LDA run on double perovskite MgLa2TiO6 finished: theoretical smallest direct gap = 3.153 eV